Calculated properties

r²SCAN gives cubic CoSi2 (space group Fm-3m) (C1 (fluorite) structure, balanced biaxial tensile strain in (110), out-of-plane lattice spacing relaxed) (remark: past the first instability in r2SCAN) a d(Si–Si) of the most stretched bond at a biaxial strain of 6% of 3.052 angstrom, a d(Si–Si) of the most stretched bond at a biaxial strain of 8% of 3.177 angstrom, a d(Si–Si) of the most stretched bond at a biaxial strain of 10% of 3.278 angstrom, a d(Si–Si) of the most stretched bond at a biaxial strain of 12% of 3.379 angstrom, a d(Si–Si) of the most stretched bond at a biaxial strain of 13.5% of 3.447 angstrom and a d(Si–Si) of the most stretched bond at a biaxial strain of 13.8% of 3.461 angstrom.
r²SCAN gives Si (space group Fd-3m) (in compression along [110], other stresses relaxed) a length of the most stretched Si–Si bond at 10% compressive strain of 2.342 angstrom, a length of the most stretched Si–Si bond at 12% compressive strain of 2.336 angstrom, a length of the most stretched Si–Si bond at 14% compressive strain of 2.330 angstrom, a length of the most stretched Si–Si bond at 15% compressive strain of 2.328 angstrom and a length of the most stretched Si–Si bond at 16% compressive strain of 2.326 angstrom.